Calculated properties

YInTiO5 [Pnma] by DFT (r2SCAN) → computed E_g 3.55 eV
Ba2TiSiP4 [I-42d] by DFT (r2SCAN) → computed E_g 1.33 eV